CdIn4I6 (P4/mnc) by r2SCAN+rVV10 → rate of change of the band gap with pressure -143 meV/GPa, calculated hydrostatic deformation potential of the gap (dE_g/dlnV) 2.65 eV, calculated rate of change of the minimum vertical gap with the natural logarithm of volume 1.48 eV, bulk modulus −V(∂P/∂V) 18.5 GPa